β-Ga₂O₃(100) slab in vacuum (6 cation layers, bulk space group C2/m), indexed on a 12.2 × 3.0 × 5.8 Å cell, 2×1 cell, bare, doped with 1 Sn for Ga and 1 N for O per 35 Å² cell, dopants in the outermost cation layer / r2SCAN+rVV10 (remark: not checked against measurements) / mean effective coordination number of Sn 4.9 / mean bond length of Sn 2.050 Å / mean Bader charge of Sn 2.37 e / mean number of cations bound to N 3 / mean bond length of N 1.930 Å / mean Bader charge of N -1.51 e